First-principles data

A Ga atom (bonded to 4 O; 3.82 Å from the defect) at an O vacancy (charge +2; the missing O was bonded to 3 In; nearest metals In at 2.3 Å, In at 2.6 Å, In at 2.7 Å, Ga at 2.8 Å and Ga at 3.1 Å) in a-InGaZnO₄ model prepared by cooling at 3 K/ps was studied in HSE06 on r²SCAN geometries (remark: such values missed their lab check; a learned potential made the glass; the sign means little, as η is near 1), where its NQCC C_Q for Ga-71 equals 15.1 MHz.